{"compound": "PtClBr", "system": "nanosheet", "method": "DFT-LDA", "remark": "doubtful", "electron work function [eV]": 5.49}